Task: estimate the r2SCAN+rVV10 result for Ag2 As1 Au1 Se4 (space group I-4).
Answer: 4p orbital population per As atom (occupied states) 2.8, 4p orbital population per Se atom (occupied states) 4.6 and centre of gravity of the occupied Se 4p states with respect to the Fermi energy -3.47 eV

Q: What does r2SCAN+rVV10 give for C7H5ClO2Ru (space group P21/c)?
A: The 2p orbital population per O atom (occupied states) is 4.4, the centroid of the occupied O 2p PDOS (E_VBM = 0) is -6.26 eV, the 3p orbital population per Cl atom (occupied states) is 5.5 and the centroid of the occupied Cl 3p PDOS (E_VBM = 0) is -1.74 eV.

Q: What does r2SCAN meta-GGA give for BaSr2Zn (space group P4/mmm)?
A: The 5p orbital population per Ba atom (occupied states) is 6.0, the centre of gravity of the occupied Ba 5p states with respect to the Fermi energy is -14.67 eV, the 3d orbital population per Zn atom (occupied states) is 10 and the centre of gravity of the occupied Zn 3d states with respect to the Fermi energy is -7.14 eV.

Q: What does r2SCAN meta-GGA give for Fe1 Ta1 (space group R-3m)?
A: The 5d orbital population per Ta atom (occupied states) is 4.1, the centre of gravity of the occupied Ta 5d states with respect to the Fermi energy is -2.32 eV, the 3d orbital population per Fe atom (occupied states) is 6.7 and the centre of gravity of the occupied Fe 3d states with respect to the Fermi energy is -2.60 eV.

Q: What does r2SCAN meta-GGA give for Ga3 Ni2 Ru1 Zr3 (space group P-62m)?
A: The 4d orbital population per Zr atom (occupied states) is 3.1, the centre of gravity of the occupied Zr 4d states with respect to the Fermi energy is -2.40 eV, the 3d orbital population per Ni atom (occupied states) is 8.8, the centre of gravity of the occupied Ni 3d states with respect to the Fermi energy is -2.33 eV, the 4d orbital population per Ru atom (occupied states) is 7.4 and the centre of gravity of the occupied Ru 4d states with respect to the Fermi energy is -2.41 eV.

Task: estimate the r2SCAN meta-GGA result for Ag2 Ge1 Mg1 Sr1 (space group Imm2).
Answer: 4d orbital population per Ag atom (occupied states) 9.9, centre of gravity of the occupied Ag 4d states with respect to the Fermi energy -4.95 eV, 4s orbital population per Ge atom (occupied states) 1.7, centre of gravity of the occupied Ge 4s states with respect to the Fermi energy -8.26 eV, 4p orbital population per Ge atom (occupied states) 4.0 and centre of gravity of the occupied Ge 4p states with respect to the Fermi energy -2.02 eV

Task: estimate the r2SCAN meta-GGA result for Al1 O8 Rb1 Se2 (space group P-3m1).
Answer: 2p orbital population per O atom (occupied states) 5.0 and centroid of the occupied O 2p PDOS (E_VBM = 0) -2.35 eV

Q: What does r2SCAN+U+rVV10 give for Cl6 Na2 W1 (space group P21/c)?
A: The 5d orbital population per W atom (occupied states) is 4.2, the 3p orbital population per Cl atom (occupied states) is 5.5 and the centroid of the occupied Cl 3p PDOS (E_VBM = 0) is -2.47 eV.

Q: What does r2SCAN+rVV10 give for Ba2 Bi1 O1 Sb1 Sr2 (space group I4mm)?
A: The 5s orbital population per Sb atom (occupied states) is 1.8, the centroid of the occupied Sb 5s PDOS (E_VBM = 0) is -8.02 eV, the 5p orbital population per Sb atom (occupied states) is 4.9, the centroid of the occupied Sb 5p PDOS (E_VBM = 0) is -1.17 eV, the 2p orbital population per O atom (occupied states) is 5.4 and the centroid of the occupied O 2p PDOS (E_VBM = 0) is -3.00 eV.

Q: What does r2SCAN meta-GGA give for CaY2InO (space group P4/mmm)?
A: The 2p orbital population per O atom (occupied states) is 5.0 and the centre of gravity of the occupied O 2p states with respect to the Fermi energy is -6.31 eV.

Q: What does r2SCAN+rVV10 give for La3 S8 Tl3 Zr1 (space group R-3m)?
A: The 6s orbital population per Tl atom (occupied states) is 1.9, the centroid of the occupied Tl 6s PDOS (E_VBM = 0) is -4.14 eV, the 6p orbital population per Tl atom (occupied states) is 0.9, the 5d orbital population per La atom (occupied states) is 1.7, the 4f orbital population per La atom (occupied states) is 0.2 and the centroid of the occupied La 4f PDOS (E_VBM = 0) is -1.60 eV.

Task: estimate the r2SCAN meta-GGA result for Rh1 S4 Y6 (space group Cmcm).
Answer: 4d orbital population per Y atom (occupied states) 2.1, centre of gravity of the occupied Y 4d states with respect to the Fermi energy -3.04 eV, 4d orbital population per Rh atom (occupied states) 8.4, centre of gravity of the occupied Rh 4d states with respect to the Fermi energy -2.36 eV, 3p orbital population per S atom (occupied states) 4.6 and centre of gravity of the occupied S 3p states with respect to the Fermi energy -5.34 eV

Q: What does r2SCAN+rVV10 give for C6H18Si2Te (space group C2/c)?
A: The 3p orbital population per Si atom (occupied states) is 2.0, the 2p orbital population per C atom (occupied states) is 3.7, the centroid of the occupied C 2p PDOS (E_VBM = 0) is -4.55 eV, the 1s orbital population per H atom (occupied states) is 0.6, the centroid of the occupied H 1s PDOS (E_VBM = 0) is -4.94 eV and the 5s orbital population per Te atom (occupied states) is 1.8.

Task: estimate the r2SCAN meta-GGA result for Mg1 S8 Sc3 Y3 (space group R-3m).
Answer: 4d orbital population per Y atom (occupied states) 2.1, 3d orbital population per Sc atom (occupied states) 1.8, 3p orbital population per S atom (occupied states) 4.8 and centre of gravity of the occupied S 3p states with respect to the Fermi energy -4.93 eV

Q: What does r2SCAN meta-GGA give for Ti4Au3Al2 (space group C2/m)?
A: The 3d orbital population per Ti atom (occupied states) is 2.9, the centre of gravity of the occupied Ti 3d states with respect to the Fermi energy is -1.50 eV, the 5d orbital population per Au atom (occupied states) is 9.5, the centre of gravity of the occupied Au 5d states with respect to the Fermi energy is -5.63 eV, the 3p orbital population per Al atom (occupied states) is 2.7 and the centre of gravity of the occupied Al 3p states with respect to the Fermi energy is -3.42 eV.

Task: estimate the r2SCAN meta-GGA result for Nb1 P1 Ti2 (space group Cmcm).
Answer: 3d orbital population per Ti atom (occupied states) 3.0, centre of gravity of the occupied Ti 3d states with respect to the Fermi energy -1.75 eV, 4d orbital population per Nb atom (occupied states) 4.4, centre of gravity of the occupied Nb 4d states with respect to the Fermi energy -2.05 eV, 3p orbital population per P atom (occupied states) 3.8 and centre of gravity of the occupied P 3p states with respect to the Fermi energy -4.65 eV

Q: What does r2SCAN meta-GGA give for In1 Pt7 Si2 (space group I4/mmm)?
A: The 3p orbital population per Si atom (occupied states) is 2.8 and the centre of gravity of the occupied Si 3p states with respect to the Fermi energy is -5.47 eV.

Task: estimate the r2SCAN meta-GGA result for Au1 Ba2 Cu3 Sb4 (space group P-4m2).
Answer: 5p orbital population per Ba atom (occupied states) 6.0, centre of gravity of the occupied Ba 5p states with respect to the Fermi energy -13.63 eV, 3d orbital population per Cu atom (occupied states) 9.8, centre of gravity of the occupied Cu 3d states with respect to the Fermi energy -2.96 eV, 5d orbital population per Au atom (occupied states) 9.7 and centre of gravity of the occupied Au 5d states with respect to the Fermi energy -4.77 eV

Task: estimate the r2SCAN meta-GGA result for K1 Pb1 Rb1 Zn1 (space group Amm2).
Answer: 6s orbital population per Pb atom (occupied states) 1.8, centroid of the occupied Pb 6s PDOS (E_VBM = 0) -8.16 eV, 6p orbital population per Pb atom (occupied states) 4.0 and centroid of the occupied Pb 6p PDOS (E_VBM = 0) -1.17 eV

Q: What does r2SCAN meta-GGA give for Ga3 In1 Pd1 (space group P21/m)?
A: The 4d orbital population per Pd atom (occupied states) is 9.2, the centre of gravity of the occupied Pd 4d states with respect to the Fermi energy is -4.05 eV, the 5s orbital population per In atom (occupied states) is 1.2, the centre of gravity of the occupied In 5s states with respect to the Fermi energy is -4.86 eV, the 5p orbital population per In atom (occupied states) is 1.7 and the centre of gravity of the occupied In 5p states with respect to the Fermi energy is -3.85 eV.

Task: estimate the r2SCAN+rVV10 result for Br1 Mn1 S2 Sb1 (space group C2/m).
Answer: 3d orbital population per Mn atom (occupied states) 5.3, centroid of the occupied Mn 3d PDOS (E_VBM = 0) -2.76 eV, 5s orbital population per Sb atom (occupied states) 1.9, centroid of the occupied Sb 5s PDOS (E_VBM = 0) -8.47 eV, 5p orbital population per Sb atom (occupied states) 2.3 and 3p orbital population per S atom (occupied states) 4.7

Task: estimate the r2SCAN meta-GGA result for Fe1 Mn3 P4 (space group Pm).
Answer: 3d orbital population per Mn atom (occupied states) 5.9, centre of gravity of the occupied Mn 3d states with respect to the Fermi energy -2.62 eV, 3d orbital population per Fe atom (occupied states) 7.0, centre of gravity of the occupied Fe 3d states with respect to the Fermi energy -2.55 eV, 3p orbital population per P atom (occupied states) 3.6 and centre of gravity of the occupied P 3p states with respect to the Fermi energy -4.92 eV

Q: What does r2SCAN meta-GGA give for Ni20 P6 Zn3 (space group Fm-3m)?
A: The 3d orbital population per Ni atom (occupied states) is 8.9, the centre of gravity of the occupied Ni 3d states with respect to the Fermi energy is -2.24 eV, the 3d orbital population per Zn atom (occupied states) is 10, the centre of gravity of the occupied Zn 3d states with respect to the Fermi energy is -7.30 eV, the 3p orbital population per P atom (occupied states) is 3.8 and the centre of gravity of the occupied P 3p states with respect to the Fermi energy is -6.26 eV.

Task: estimate the r2SCAN+rVV10 result for C2H10N2O12S4Zn3 (space group C2/c).
Answer: 2p orbital population per C atom (occupied states) 2.9, centroid of the occupied C 2p PDOS (E_VBM = 0) -5.63 eV, 3p orbital population per S atom (occupied states) 2.1, centroid of the occupied S 3p PDOS (E_VBM = 0) -5.25 eV, 2p orbital population per O atom (occupied states) 5.0 and centroid of the occupied O 2p PDOS (E_VBM = 0) -3.66 eV

Task: estimate the r2SCAN meta-GGA result for Al1 Ca1 Ge2 Pd1 (space group I-4m2).
Answer: 4p orbital population per Ge atom (occupied states) 3.3 and centre of gravity of the occupied Ge 4p states with respect to the Fermi energy -3.69 eV

Q: What does r2SCAN+U give for goethite (ferric oxyhydroxide) (space group Pnma)?
A: The 3d orbital population per Fe atom (occupied states) is 5.6, the centroid of the occupied Fe 3d PDOS (E_VBM = 0) is -5.71 eV, the 2p orbital population per O atom (occupied states) is 5.2, the centroid of the occupied O 2p PDOS (E_VBM = 0) is -3.31 eV, the 1s orbital population per H atom (occupied states) is 0.3 and the centroid of the occupied H 1s PDOS (E_VBM = 0) is -6.59 eV.

Q: What does r2SCAN meta-GGA give for In1 Mg1 O3 Rb1 (space group Cmcm)?
A: The 4p orbital population per Rb atom (occupied states) is 5.9, the centroid of the occupied Rb 4p PDOS (E_VBM = 0) is -9.35 eV, the 5s orbital population per In atom (occupied states) is 0.6, the centroid of the occupied In 5s PDOS (E_VBM = 0) is -4.70 eV, the 5p orbital population per In atom (occupied states) is 0.8 and the centroid of the occupied In 5p PDOS (E_VBM = 0) is -2.69 eV.

Q: What does r2SCAN+rVV10 give for Ag1 Bi2 Cs1 O4 (space group C2/m)?
A: The 6p orbital population per Bi atom (occupied states) is 1.5, the centroid of the occupied Bi 6p PDOS (E_VBM = 0) is -3.35 eV, the 2p orbital population per O atom (occupied states) is 5.0 and the centroid of the occupied O 2p PDOS (E_VBM = 0) is -2.45 eV.

Q: What does r2SCAN+rVV10 give for Ba1 Bi3 Sn2 (space group Pmmn)?
A: The 6s orbital population per Bi atom (occupied states) is 1.9, the centre of gravity of the occupied Bi 6s states with respect to the Fermi energy is -10.81 eV, the 6p orbital population per Bi atom (occupied states) is 3.4 and the centre of gravity of the occupied Bi 6p states with respect to the Fermi energy is -2.45 eV.

Task: estimate the r2SCAN+rVV10 result for C4H8Cl3NO (space group Cc).
Answer: 2p orbital population per N atom (occupied states) 2.9, centroid of the occupied N 2p PDOS (E_VBM = 0) -3.93 eV, 3p orbital population per Cl atom (occupied states) 5.1 and centroid of the occupied Cl 3p PDOS (E_VBM = 0) -3.03 eV

Task: estimate the r2SCAN meta-GGA result for Cu1 Pt4 S8 (space group R-3m).
Answer: 3d orbital population per Cu atom (occupied states) 9.7, centre of gravity of the occupied Cu 3d states with respect to the Fermi energy -2.43 eV, 5d orbital population per Pt atom (occupied states) 8.3, centre of gravity of the occupied Pt 5d states with respect to the Fermi energy -4.81 eV, 3p orbital population per S atom (occupied states) 4.4 and centre of gravity of the occupied S 3p states with respect to the Fermi energy -4.57 eV

Task: estimate the r2SCAN+U result for Cr1 O3 Rb2 (space group C2/c).
Answer: 4p orbital population per Rb atom (occupied states) 5.9, centroid of the occupied Rb 4p PDOS (E_VBM = 0) -11.42 eV, 3d orbital population per Cr atom (occupied states) 4.0, centroid of the occupied Cr 3d PDOS (E_VBM = 0) -3.47 eV, 2p orbital population per O atom (occupied states) 5.0 and centroid of the occupied O 2p PDOS (E_VBM = 0) -3.41 eV